Simulation summary

Within rev-vdW-DF2, SiH₃SiHSiH₃ adsorbed on Si-terminated IrSi(011) (axes b < a < c) with 8.9 Cl per nm² adsorbed beforehand (surface cell area 1.57 nm²) (remark: this method missed its lab check on clean surfaces; the layer rearranges into a higher form than its reference, and a lower one may exist) is found to have a formation energy with SiH₄(g) and H₂(g) as reference states of -0.52 eV.
Within r2SCAN, an O atom (bonded to 3 In and 1 Zn at 2.06 to 2.30 Å) in amorphous InZnO_x (In/Zn = 2/1) (pristine structure from quench run 6) (remark: such values missed their lab check; a learned potential made the glass) is found to have an oxygen-17 quadrupolar coupling C_Q of 1.45 MHz and an EFG asymmetry parameter η of 0.67.
The Sn(La) defect in hexagonal La₂O₃ (charge -2, spin 1/2, about C1 symmetry, nucleus: O with 5 La at 2.40 to 2.83 Å, 3.41 Å from the atom with the most spin) was studied in PBEsol on HSE06 geometries (remark: this charge is never the stable one), where its a_iso(¹⁷O) equals -6.38 MHz, its ¹⁷O dipolar hyperfine coupling T (A∥ = a_iso + 2T) equals -2.15 MHz, its oxygen-17 quadrupole coupling constant (QCC) equals 1.24 MHz and its integrated spin magnetization in the atom's Voronoi volume equals 0.021 electrons.
oxygen interstitial near the heterointerface of an amorphous HfO₂ film on amorphous InGa₃Zn₂O₈ (depth 1.1 Å in amorphous InGa₃Zn₂O₈ measured from interface 1, bonds to 1 Hf and 1 O in the +2 charge state and to 1 Ga, 1 Hf and 1 In in the -2 state) was studied in r2SCAN (remark: one site in one model; the glass itself may hold the carrier; the same calculation in HSE06 missed its lab check), where its E_t − E_v (+1/0), a-InGa₃Zn₂O₈ equals 0.63 eV.
The N(B)-B(N) associate in h-BN (at the measured lattice, charge -1, spin 1/2, about C1 symmetry, nucleus: N with 2 B at 1.38 to 1.45 Å and 1 N at 1.42 Å, part of the defect, 2.61 Å from the atom with the most spin) was studied in HSE06 (remark: this charge is never the stable one), where its principal component of A(¹⁴N) with the smallest absolute value equals -1.66 MHz, its intermediate-magnitude principal value of the ¹⁴N hyperfine tensor equals -2.48 MHz, its ¹⁴N HFC tensor principal value of greatest magnitude equals 4.57 MHz and its part of the ¹⁴N hyperfine constant a_iso due to core-electron spin polarization equals -2.05 MHz.
Within LAK on r2SCAN geometries, the P-4m2 phase of Si₃Ge with antimony substituted for 1.56% of its germanium atoms (1.9×10²⁰ dopants per cm³) (ordered alloy, periodically repeated neutral dopants, lattice constants fixed at the undoped r2SCAN values, no SOC) (remark: not checked against measurements) is found to have a doping-induced valence band edge shift (aligned at the host cores) of -0.009 eV, a Bloch character retained by the valence band edge of 99 %, a Sb share of the VB edge of 0.5 %, a host-core-aligned shift of the conduction band minimum (CBM) with doping of -0.040 eV, a band-unfolding weight of the CBM state of 98 % and a Sb character at the bottom of the conduction band of 2.3 %.
The etch step Cl2(g) → 2 Cl (each on 1 Ir) (Cl2 breaking its Cl-Cl bond) on (110)-oriented IrO₂ with a clean surface (1.20 nm² surface cell) was studied in rev-vdW-DF2//r2SCAN+rVV10 (remark: not checked against measurements; a structure isn't fully relaxed), where its net energy change ΔE from infinitely separated reactants to the lowest-energy product structure found for the same dissociation (whether or not bonded as in the equation) equals -3.95 eV.
Within HSE06, Au on Ga's site in zinc-blende GaAs (space group F-43m) (charge 0, spin 1, about C3v symmetry, nucleus: As with 3 Ga at 2.42 to 2.43 Å and 1 Au at 2.47 Å, 2.47 Å from the atom with the most spin) (remark: the ground state is unsure; sensitive to the k-mesh; rough, as it's sensitive to the k-mesh) is found to have a quadrupole coupling constant e²qQ/h of ⁷⁵As of -56.9 MHz and an EFG asymmetry parameter η of 0.00.
Mn on B's site in cubic BAs (space group F-43m) (net spin 3 μB at charge +1 and 4 μB at charge 0) was studied in r2SCAN (remark: may be a broken-symmetry spin state; such values missed their lab check), where its Franck–Condon shift d_FC in charge state +1, from the geometry of charge state 0 equals 0.04 eV, its S (q = +1, from the q = 0 geometry) equals 3.1, its effective harmonic phonon energy of the q = +1 potential energy curve in the +1/0 configuration coordinate diagram equals 13 meV, its Franck–Condon shift d_FC in charge state 0, from the geometry of charge state +1 equals 0.06 eV, its S (q = 0, from the q = +1 geometry) equals 3.0 and its effective harmonic phonon energy of the q = 0 potential energy curve in the +1/0 configuration coordinate diagram equals 20 meV.
Within r2SCAN+rVV10, the etch step (*Ge)(*Si)GeF2 + HF(g) → (*Si)GeF3 + *GeH (HF breaking the Ge-Ge back bond; once the site has reacted with 1 F2) on (100) surface of Si₀.₅Ge₀.₅ in the 2×1 reconstruction with one F at each end of every dimer (at the Ge (initially F 1.72/1.78 Å, Si 2.40 Å, Ge 2.43 Å) where the 2.43 Å bond breaks, 1.22 nm² cell area) (remark: one random arrangement of the alloy) is found to have a new Ge-F bond length in the product of 1.71 angstrom and a new Ge-H bond length in the product of 1.54 angstrom.
Within ωB97M-V//ωB97X-D3(BJ), a reaction intermediate of Ga(C₂H₅)₂(CH₃) + Al(CH₃)₃ → Ga(C₂H₅)(CH₃)₂ + Al(C₂H₅)(CH₃)₂ (ligand exchange, gas phase) (singlet state, old and new bonds both present) (remark: not checked against measurements) is found to have a ΔH(298 K) relative to separated reactants of -60.1 kJ/mol.
An In atom (bonded to 6 O; 2.66 Å from the defect) at an O vacancy holding one H (charge -1; as H on metal; the missing O was bonded to 1 In and 3 Zn; nearest metals Zn at 1.3 Å, In at 2.0 Å, Zn at 2.1 Å, Zn at 2.3 Å and Zn at 3.1 Å) in amorphous InZnO_x (In/Zn = 1/3) was studied in r2SCAN (remark: not checked against measurements; a learned potential made the glass; it may ionize in a larger cell; metals trap two of the electrons, and in HSE06 such forms are almost never as stable as charge +1; without the cell's charged background, about 0.2 eV higher per unit of positive charge; with the core hole its sign may differ), where its ΔE_B(In 1s, initial state) with respect to the pristine-film In average equals 0.20 eV and its In 1s binding energy shift in the initial-state approximation, relative to the same atom without the defect equals 0.11 eV.